First-principles data

When a randomly mixed alloy of BN0.875P0.125 (P63/mmc) is calculated with r2SCAN+rVV10 (remark: The cell didn't keep the structure that is given, since its atoms moved up to 1.7 Å from their sites, so its values are those of a distorted form), the mean atomic volume is 11.6 Å3/atom.
We ran HSE06 on S on O's site next to Zr on Hf's site in monoclinic HfO2 (P21/c) (remark: S_O–Zr_Hf(+6) has rearranged away from the named sites; S_O–Zr_Hf(+6) may not be converged; S_O(+8) may not be converged) and found that its complex binding energy (energy released on pairing) for Fermi level at the host's own trapped hole's level is -0.83 eV.
When the complex formed by a N dopant on an O site and a Si dopant on a Zr site in monoclinic zirconia is calculated with HSE06, the metastable (2+/+) defect level above the top of the valence band is 2.37 eV, the metastable (2+/+) defect level below the bottom of the conduction band is 2.84 eV, the metastable (+/0) defect level above the top of the valence band is 2.58 eV, the metastable (+/0) defect level below the bottom of the conduction band is 2.63 eV, the metastable (0/−) defect level above the top of the valence band is 1.82 eV and the metastable (0/−) defect level below the bottom of the conduction band is 3.39 eV.
We ran r2SCAN with HSE06 band edges on Si vacancy in La4Si2O7Se3 (I41/amd) (remark: further charges may be stable) and found that its (2−/4−) defect level above the top of the valence band is 1.23 eV and its (2−/4−) defect level below the bottom of the conduction band is 2.10 eV.
When the (110) surface of Ba2InTaO6 (Fm-3m) (ending in 2 O over Ba2InTaO2, from the bulk band edges) is calculated with HSE06, the ionization potential (IP) is 7.04 eV.
When the (001) surface of monoclinic ScY2La3Te6 (C2/m) (terminated by half a layer of Sc over Te) is calculated with r2SCAN+rVV10, the vacuum work function is 3.29 eV.
We ran HSE06 on the complex formed by O at a substitutional site and S at a substitutional site in cubic carbon (Fd-3m) (remark: O_C–S_C(-1) has rearranged away from the named sites; O_C–S_C(-2) has rearranged away from the named sites) and found that its (−/2−) defect level above the top of the valence band is 5.18 eV and its (−/2−) defect level below the bottom of the conduction band is 0.13 eV.
We ran HSE06 on interstitial Hg in MgHg2S3 (Cmc21) (remark: further charges may be stable) and found that its (2+/+) defect level above the top of the valence band is 1.70 eV, its (2+/+) defect level below the bottom of the conduction band is 0.05 eV, its (+/0) defect level above the top of the valence band is 1.74 eV and its (+/0) defect level below the bottom of the conduction band is 0.01 eV.